Calculations on Tl3AgBe2F8 (thallium silver beryllium fluoride) (space group P-3m1, no. 164) with DFT (r2SCAN) yield an occupation n_6s per Tl atom of 1.8, an occupied Tl 6s band center relative to the valence band maximum of -1.99 eV, an occupation n_6p per Tl atom of 0.4, an occupied Tl 6p band center relative to the valence band maximum of -3.37 eV, an occupation n_4d per Ag atom of 9.9 and an occupied Ag 4d band center relative to the valence band maximum of -0.54 eV.

Calculations on orthorhombic LaSeF (space group #62) with r2SCAN+rVV10 yield an occupation n_2p per F atom of 5.5 and an occupied F 2p band center relative to the valence band maximum of -5.00 eV.

With r2SCAN+rVV10, we obtain for tetragonal KBa$_{4}$As$_{3}$O (space group #140) an occupation n_4p per As atom of 4.5, an occupied As 4p band center relative to the valence band maximum of -1.19 eV, an occupation n_2p per O atom of 5.3 and an occupied O 2p band center relative to the valence band maximum of -2.66 eV.

Calculations on trigonal CuCrS$_{2}$ (space group #156) with DFT (r2SCAN) yield an occupation n_3d per Cu atom of 9.7, an occupied Cu 3d band center relative to the valence band maximum of -2.06 eV, an occupation n_3d per Cr atom of 4.7, an occupied Cr 3d band center relative to the valence band maximum of -2.69 eV, an occupation n_3p per S atom of 4.8 and an occupied S 3p band center relative to the valence band maximum of -4.06 eV.

Calculations on PtCu2Au6 (space group C2/m) with DFT (r2SCAN) yield an occupation n_5d per Pt atom of 9.3, an E$_{F}$-referenced center of mass of the occupied Pt 5d partial DOS of -2.45 eV, an occupation n_3d per Cu atom of 9.8, an E$_{F}$-referenced center of mass of the occupied Cu 3d partial DOS of -2.40 eV, an occupation n_5d per Au atom of 9.7 and an E$_{F}$-referenced center of mass of the occupied Au 5d partial DOS of -4.48 eV.

With DFT (r2SCAN), we obtain for tetragonal ScMg$_{2}$CBi (space group #123) an occupation n_6p per Bi atom of 4.5 and an E$_{F}$-referenced center of mass of the occupied Bi 6p partial DOS of -3.00 eV.

Calculations on hexagonal LaNi$_{3}$PdB (space group #191) with DFT (r2SCAN) yield an occupation n_4d per Pd atom of 9.3, an E$_{F}$-referenced center of mass of the occupied Pd 4d partial DOS of -3.12 eV, an occupation n_2p per B atom of 2.7 and an E$_{F}$-referenced center of mass of the occupied B 2p partial DOS of -4.36 eV.

With DFT (r2SCAN), we obtain for tetragonal LaMg$_{6}$Sn$_{2}$ (space group #123) an occupation n_5d per La atom of 2.3, an E$_{F}$-referenced center of mass of the occupied La 5d partial DOS of -2.02 eV, an occupation n_4f per La atom of 0.2, an E$_{F}$-referenced center of mass of the occupied La 4f partial DOS of -1.25 eV, an occupation n_5s per Sn atom of 1.6 and an E$_{F}$-referenced center of mass of the occupied Sn 5s partial DOS of -7.65 eV.

Calculations on tetragonal Mg$_{4}$NiCu (space group #124) with DFT (r2SCAN) yield an occupation n_3d per Ni atom of 9.1, an E$_{F}$-referenced center of mass of the occupied Ni 3d partial DOS of -1.61 eV, an occupation n_3d per Cu atom of 9.9 and an E$_{F}$-referenced center of mass of the occupied Cu 3d partial DOS of -3.30 eV.

With DFT (r2SCAN), we obtain for orthorhombic CaNiAl (space group #57) an occupation n_3d per Ni atom of 9.0, an E$_{F}$-referenced center of mass of the occupied Ni 3d partial DOS of -1.81 eV, an occupation n_3p per Al atom of 2.8 and an E$_{F}$-referenced center of mass of the occupied Al 3p partial DOS of -2.80 eV.

Calculations on orthorhombic Nd$_{6}$N$_{3}$S$_{4}$Br (space group #62) with DFT (r2SCAN) yield an occupation n_4p per Br atom of 5.4 and an occupied Br 4p band center relative to the valence band maximum of -3.41 eV.

Calculations on triclinic C$_{16}$H$_{24}$Cl$_{2}$N$_{2}$O$_{4}$ (space group #2) with r2SCAN+rVV10 yield an occupation n_2p per N atom of 3.5, an occupied N 2p band center relative to the valence band maximum of -7.89 eV, an occupation n_3p per Cl atom of 5.1 and an occupied Cl 3p band center relative to the valence band maximum of -3.75 eV.

Calculations on rhombohedral Al$_{2}$(SeO$_{4}$)$_{3}$ (space group #148) with DFT (r2SCAN) yield an occupation n_3p per Al atom of 0.7, an occupied Al 3p band center relative to the valence band maximum of -5.54 eV, an occupation n_4p per Se atom of 1.4, an occupied Se 4p band center relative to the valence band maximum of -5.67 eV, an occupation n_2p per O atom of 4.9 and an occupied O 2p band center relative to the valence band maximum of -2.35 eV.

With DFT (r2SCAN), we obtain for orthorhombic Ba$_{2}$Pd$_{3}$Ga$_{5}$ (space group #72) an occupation n_4p per Ga atom of 2.2 and an E$_{F}$-referenced center of mass of the occupied Ga 4p partial DOS of -2.69 eV.

With r2SCAN+U+rVV10, we obtain for Cs3TiCl6 (space group C2/c) an occupation n_5p per Cs atom of 6.0, an occupied Cs 5p band center relative to the valence band maximum of -7.69 eV, an occupation n_3d per Ti atom of 2.4, an occupation n_3p per Cl atom of 5.6 and an occupied Cl 3p band center relative to the valence band maximum of -2.82 eV.

Calculations on alpha-KNO3 (space group Pnma) with DFT (r2SCAN) yield an occupation n_3p per K atom of 6.0, an occupied K 3p band center relative to the valence band maximum of -11.24 eV, an occupation n_2p per N atom of 1.8, an occupied N 2p band center relative to the valence band maximum of -7.65 eV, an occupation n_2p per O atom of 4.5 and an occupied O 2p band center relative to the valence band maximum of -2.99 eV.

With DFT (r2SCAN), we obtain for monoclinic UO$_{2}$(SeO$_{4}$) (space group #14) an occupation n_6d per U atom of 1.6, an occupied U 6d band center relative to the valence band maximum of -3.36 eV, an occupation n_5f per U atom of 2.6, an occupied U 5f band center relative to the valence band maximum of -1.64 eV, an occupation n_4p per Se atom of 1.4 and an occupied Se 4p band center relative to the valence band maximum of -5.41 eV.

With DFT (r2SCAN), we obtain for monoclinic TaSbO$_{4}$ (space group #7) an occupation n_5d per Ta atom of 2.3, an occupied Ta 5d band center relative to the valence band maximum of -4.90 eV, an occupation n_5s per Sb atom of 1.6, an occupied Sb 5s band center relative to the valence band maximum of -6.06 eV, an occupation n_5p per Sb atom of 1.4 and an occupied Sb 5p band center relative to the valence band maximum of -4.55 eV.

With DFT (r2SCAN), we obtain for monoclinic LaGa$_{4}$Am$_{3}$O$_{12}$ (space group #6) an occupation n_5d per La atom of 1.1, an occupied La 5d band center relative to the valence band maximum of -4.36 eV, an occupation n_4f per La atom of 0.2, an occupied La 4f band center relative to the valence band maximum of -3.45 eV, an occupation n_4s per Ga atom of 0.5 and an occupied Ga 4s band center relative to the valence band maximum of -7.67 eV.

Calculations on tetragonal Ca$_{2}$Ir$_{4}$SnGe$_{3}$ (space group #115) with DFT (r2SCAN) yield an occupation n_5d per Ir atom of 8.3, an E$_{F}$-referenced center of mass of the occupied Ir 5d partial DOS of -2.98 eV, an occupation n_5s per Sn atom of 1.4, an E$_{F}$-referenced center of mass of the occupied Sn 5s partial DOS of -8.32 eV, an occupation n_5p per Sn atom of 2.7 and an E$_{F}$-referenced center of mass of the occupied Sn 5p partial DOS of -4.19 eV.

With DFT (r2SCAN), we obtain for tetragonal HfCu$_{6}$Si$_{2}$ (space group #123) an occupation n_5d per Hf atom of 3.3, an E$_{F}$-referenced center of mass of the occupied Hf 5d partial DOS of -3.02 eV, an occupation n_3d per Cu atom of 9.7, an E$_{F}$-referenced center of mass of the occupied Cu 3d partial DOS of -3.43 eV, an occupation n_3p per Si atom of 3.2 and an E$_{F}$-referenced center of mass of the occupied Si 3p partial DOS of -4.57 eV.

Calculations on monoclinic Sr$_{3}$IrIn$_{3}$ (space group #12) with DFT (r2SCAN) yield an occupation n_5d per Ir atom of 8.4, an E$_{F}$-referenced center of mass of the occupied Ir 5d partial DOS of -1.96 eV, an occupation n_5s per In atom of 1.5, an E$_{F}$-referenced center of mass of the occupied In 5s partial DOS of -5.36 eV, an occupation n_5p per In atom of 2.6 and an E$_{F}$-referenced center of mass of the occupied In 5p partial DOS of -1.74 eV.

With r2SCAN+rVV10, we obtain for triclinic C$_{15}$H$_{11}$IO$_{2}$S (space group #2) an occupation n_3p per S atom of 2.8, an occupied S 3p band center relative to the valence band maximum of -5.23 eV, an occupation n_5p per I atom of 4.9 and an occupied I 5p band center relative to the valence band maximum of -1.59 eV.

Calculations on hexagonal Y$_{3}$Mg$_{3}$PtCuAg (space group #174) with DFT (r2SCAN) yield an occupation n_4d per Ag atom of 9.8 and an E$_{F}$-referenced center of mass of the occupied Ag 4d partial DOS of -5.34 eV.